trigonal Si₃CGe₂ in P3m1, neutral point defect Geᵢ, 24-atom supercell by PBEsol -> largest host-atom relaxation distance 1.835 angstrom